First-principles data

pucherite (bismuth vanadate), nickel at the vanadium position / r2SCAN with HSE06 band edges (remark: further charges may be stable) / emission width at 300 K (hole capture at charge -3) 0.55 eV